With r2SCAN+U, averaged at 300 K, we obtain for rhombohedral Bi<sub>2</sub>CoMnO<sub>6</sub> (R3, No. 146) an average effective mass of holes of 3.11 m_e.

Calculations on orthorhombic Co<sub>3</sub>Ni<sub>2</sub>Pt (Cmmm, No. 65) with DFT (r2SCAN) yield an E<sub>f</sub> of -0.1 eV/atom.

Calculations on trigonal NaLiGa<sub>6</sub>Sn<sub>2</sub>P<sub>8</sub> (P3m1, No. 156) with hybrid DFT (HSE06) yield a calculated E<sub>gap</sub> of 1.1 eV.

With DFT (r2SCAN), we obtain for a (001) slab of monoclinic Ba<sub>2</sub>Te<sub>7</sub>O<sub>16</sub> (C2, No. 5) a surface energy per unit area of 0.4 J/m^2.

With AMSET without the carriers' screening of phonons (r2SCAN's bands fitted to HSE06's, with spin-orbit coupling), we obtain for orthorhombic AgCu<sub>3</sub>O<sub>2</sub> (Cmce, No. 64) (temperature: 600, bands: hse06, carriers: holes, doping: 19) a μ<sub>p</sub> at 600 K from AMSET of 10 cm²/(V s), a hole drift mobility along the second-best axis at T = 600 K from AMSET of 6 cm²/(V s), a ratio of POP to total scattering rate for holes in the pristine crystal at T = 600 K of 87 %, a polar optical phonon scattering rate of holes in the pure crystal at 600 K of 133.3 per ps, a μ<sub>h</sub> (p = 10¹⁹ cm⁻³, 600 K, AMSET) of 7 cm²/(V s) and a p-type conductivity at p = 10¹⁹ cm⁻³ and 600 K (AMSET) of 12 S/cm.

Calculations on inverse spinel magnesium aluminate (P4<sub>1</sub>22, No. 91) with Boltzmann equation in r2SCAN yield a coherence fraction κ<sub>C</sub>/(κ<sub>P</sub> + κ<sub>C</sub>) at 300 K from r2SCAN BTE calculations of 1.99 %, a κ<sub>L</sub> anisotropy (max/min) at 300 K from the r²SCAN phonon BTE of 1.05, a minimum over directions of the lattice thermal conductivity κ<sub>l</sub> at 300 K from r2SCAN Boltzmann transport of 45.52 W/m·K, an average phonon linewidth-to-frequency ratio at 300 K from the Boltzmann transport equation with r2SCAN of 0.49 %, an isotropic average of the lattice thermal conductivity tensor at 300 K (Boltzmann transport, r2SCAN meta-GGA) of 46.25 W/m·K and a direction-averaged κ<sub>L</sub> (r2SCAN, 300 K, 20 nm grains) of 10.2 W/m·K. Experiment gives MgAl2O4 (spinel, Fd-3m) a thermal conductivity of 15.1 W/(m K) (ceramic).

With DFT (r2SCAN), we obtain for chalcopyrite zinc silicon nitride (temperature: 300) a c-axis lattice thermal conductivity at 300 K from the Boltzmann transport equation with r2SCAN of 57.88 W/m·K.

With rev-vdW-DF2, we obtain for COF2 (Cmcm) an E<sub>f</sub> of -1.6 eV/atom.

With DFT (r2SCAN), we obtain for KSr2Ta3O9 (P4/mmm) an optical transmission window width above the lowest-energy plasmon of 2.94 eV, a photon-energy span of the hyperbolic band of 0.00 eV, a C* (CIE L*C*h) of 77, a lightness L* of 47, an a* of 64 and a b* of 43.

Calculations on orthorhombic Ca<sub>7</sub>ZrN<sub>6</sub> (Ibam, No. 72) with DFT (r2SCAN) yield an E<sub>f</sub> of -1.1 eV/atom.

With Boltzmann equation in r2SCAN, we obtain for spinel MgRh<sub>2</sub>O<sub>4</sub> (Fd-3m, No. 227) (temperature: 300) an isotropic average of the lattice thermal conductivity tensor at 300 K (Boltzmann transport, r2SCAN meta-GGA) of 56.03 W/m·K, a minimum over directions of the lattice thermal conductivity κ<sub>l</sub> at 300 K from r2SCAN Boltzmann transport of 56.03 W/m·K, a κ<sub>L</sub> anisotropy (max/min) at 300 K from the r²SCAN phonon BTE of 1.00, an average phonon linewidth-to-frequency ratio at 300 K from the Boltzmann transport equation with r2SCAN of 0.46 % and a coherence fraction κ<sub>C</sub>/(κ<sub>P</sub> + κ<sub>C</sub>) at 300 K from r2SCAN BTE calculations of 0.70 %.

Calculations on cubic Si<sub>19</sub>C<sub>4</sub> (P-43n, No. 218) with DFT (r2SCAN) yield a shear modulus G of 66 GPa and an E-modulus of 164 GPa.

With r2SCAN+rVV10, we obtain for cubic K<sub>2</sub>PdH<sub>6</sub> (Fm-3m, No. 225) a shear modulus G of 10 GPa and an E-modulus of 26 GPa.

With r2SCAN+U with independent particles and r2SCAN+U's gap, at long wavelengths, we obtain for alpha-ferric oxide a zero-frequency birefringence at the independent-particle level of 0.152 and an index of refraction n(λ → ∞) at the independent-particle level of 2.53. As measured, it has a size of the birefringence of 0.28 (haematite, at 589 nm) and a refractive index of 3.22 (hematite, at 589 nm).

Calculations on trigonal LiTi<sub>2</sub>CO<sub>2</sub> (P-3m1, No. 164) (spin-orbit: if heavy) with DFT (r2SCAN) yield an electrical resistivity due to phonon scattering at 300 K in the direction of highest conductivity (r²SCAN plus any spin-orbit coupling correction) of 16.23 uOhm cm, a r2SCAN electrical resistivity anisotropy ratio (max/min, including any SOC correction) of 42.90, a phonon-limited resistivity at 77 K from the Ziman formula (r2SCAN, including any spin-orbit correction) of 1.04 uOhm cm, a temperature coefficient of the phonon-limited resistivity at 300 K of 0.481 % per K, a r2SCAN Drude scattering time τ of electrons at 300 K, including any SOC correction of 11.3 fs and a r²SCAN intraband plasma frequency with spin-orbit coupling correction, if any of 4.25 eV.

With DFT (r2SCAN), we obtain for tetragonal PbSn<sub>2</sub>O<sub>6</sub> (P4<sub>2</sub>/mnm, No. 136) an average volume per atom of 13 Å^3/atom.

Calculations on orthorhombic Cd<sub>3</sub>O<sub>2</sub>Se (Pnma, No. 62) (no spin) with r2SCAN+rVV10 yield an E<sub>f</sub> of -1.0 eV/atom.

Calculations on cubic tin selenide (P2<sub>1</sub>3, No. 198) (temperature: 300) with DFT (r2SCAN) yield a κ<sub>L</sub> along the highest-κ direction at 300 K (r2SCAN, BTE) of 0.57 W/m·K, an isotopically pure average lattice thermal conductivity at 300 K (r2SCAN, BTE) of 0.57 W/m·K, a four-phonon contribution to the total scattering rate of heat-carrying phonons at 300 K (BTE, r2SCAN) of 7.9 %, a MFP below which phonons contribute 50% of κ<sub>lat</sub> at 300 K (r²SCAN, BTE) of 29.8 nm, an a-axis lattice thermal conductivity at 300 K (r2SCAN, phonon BTE) of 0.57 W/m·K and a BTE-calculated b-direction phonon thermal conductivity κ<sub>ph</sub> at 300 K in r2SCAN of 0.57 W/m·K. Measurements on SnSe (Pnma) find a thermal conductivity of 0.65 W/(m K) (polycrystal, 300 K, total).

With hybrid DFT (HSE06), we obtain for Sr2AlTaO6 (P63mc) an average volume per atom of 13 Å^3/atom.

With DFT (PBEsol), we obtain for orthorhombic ScRhSi (Pnma, No. 62) a total magnetic moment per atom of 0.0 μB/atom.

Calculations on a (001) slab of tetragonal Ru<sub>4</sub>AlGe<sub>3</sub> (P4/mmm, No. 123) with DFT (r2SCAN) yield a surface energy per unit area of 1.6 J/m^2.

Calculations on orthorhombic Lu<sub>2</sub>ZrO<sub>5</sub> (Cmcm, No. 63) with r2SCAN, quasi-harmonic to first order yield a thermal expansion coefficient along the c axis at 300 K calculated with r2SCAN of 5.1 ×10⁻⁶ K⁻¹.

With DFT (r2SCAN), we obtain for Pd2Ga2O7 (P2/m) an incompressibility of 155 GPa.

With DFT (r2SCAN), we obtain for tetragonal KBeN (I4/mmm, No. 139) an E<sub>f</sub> of -0.6 eV/atom.